[r2SCAN on HSE06 geometries] Si, (Se_Si–v_Si) defect complex, charge 0, spin 1, about C3v symmetry, nucleus: Si with 3 Si at 2.35 to 2.37 Å, with the most spin, mean of 3 alike (remark: the ground state is unsure; the isotropic part lacks core polarization): isotropic part of the ²⁹Si hyperfine tensor = -242 MHz, anisotropic part b of the silicon-29 hyperfine interaction (where A∥ = a + 2b) = -17.8 MHz